First-principles data

SevenNet-0 (machine-learned potential) gives BaCuSn$_2$Ge (space group I4mm) an isotropic shear modulus μ (Hill approximation) of 12.23 GPa, a Young's modulus (Voigt–Reuss–Hill average) of 33.89 GPa, an elastic stiffness constant C$_{11}$ of 59.75 GPa, an elastic stiffness constant C$_{12}$ of 44.59 GPa, an elastic stiffness constant C$_{13}$ of 41.87 GPa and an elastic stiffness constant C$_{33}$ of 72.06 GPa. Stillinger-Weber (force field) predicts that Cd$_7$S$_5$Se$_2$ (space group R3m) has an isotropic shear modulus μ (Hill approximation) of 38.18 GPa, a Young's modulus (Voigt–Reuss–Hill average) of 94.16 GPa, an elastic stiffness constant C$_{11}$ of 112.5 GPa, an elastic stiffness constant C$_{12}$ of 33.81 GPa, an elastic stiffness constant C$_{13}$ of 30.12 GPa and an elastic stiffness constant C$_{33}$ of 116.3 GPa. PBEsol predicts that Na$_2$AgI$_3$ (space group Immm) has an isotropic shear modulus μ (Hill approximation) of 9.86 GPa, a Young's modulus (Voigt–Reuss–Hill average) of 25.94 GPa, a Poisson's ratio (Hill) of 0.315, a longitudinal sound speed in the polycrystalline material of 2.745 km s⁻¹ and a speed of sound (shear waves, polycrystal) of 1.426 km s⁻¹. PBEsol predicts that In$_3$PAsSb (space group Cm) has an isotropic shear modulus μ (Hill approximation) of 25.71 GPa, a Young's modulus (Voigt–Reuss–Hill average) of 66.52 GPa, a Poisson's ratio (Hill) of 0.294, an empirically predicted hardness H$_V$ of 3.882 GPa, a longitudinal sound speed in the polycrystalline material of 4.028 km s⁻¹ and a speed of sound (shear waves, polycrystal) of 2.177 km s⁻¹.